{"compound": "α-cristobalite SiO2(101) with 4.9 Cl per nm²", "system": "etch step (*O)3SiCl + HF(g) + H2O(g) → (*O)2SiClF + *OH + H2O(g) (HF breaking the Si-O back bond, with H2O as the proton's relay), 1.63 nm² cell", "method": "HSE06-D3(BJ)//r2SCAN+rVV10 with a ωB97M-V cluster correction", "remark": "r2SCAN+rVV10 missed its lab check on barriers; the product is barely a minimum", "ΔE‡_rev (adsorbed products → TS) [eV]": -0.01}